Calculated properties

bare Al(111), ordered monolayer of the alcohol C18H38O (R-OH → RO* + ½ H2, R = octadecyl), 4.15 molecules per nm², 2 per cell; BEEF-vdW on rev-vdW-DF2 geometries (remark: not checked against measurements); surface work function prior to functionalisation: 4.27 eV
bare RuO2(110), ordered monolayer of the thiol C12H26S (R-SH → RS* + H*, R = dodecyl, H* on a surface anion), 5.1 molecules per nm², 2 per cell; rev-vdW-DF2 (remark: not checked against measurements; r2SCAN+rVV10's magnetism here may be an artefact); surface work function prior to functionalisation: 5.69 eV
bare θ-TaN(0001), ending in Ta, ordered monolayer of the phosphonic acid C6H7O3P (R-PO(OH)2 → RPO3H* + ½ H2, R = phenyl), 3.84 molecules per nm², 2 per cell; r2SCAN+rVV10 on rev-vdW-DF2 geometries (remark: not checked against measurements); surface work function prior to functionalisation: 5.24 eV
clean titanium (0001) surface, ordered monolayer of the thiol C12H26S (R-SH → RS* + ½ H2, R = dodecyl), 4.49 molecules per square nanometre, with 1 in the computational cell; r2SCAN+rVV10 on rev-vdW-DF2 geometries (remark: not checked against measurements; r2SCAN+rVV10's magnetism here may be an artefact); surface work function prior to functionalisation: 4.62 eV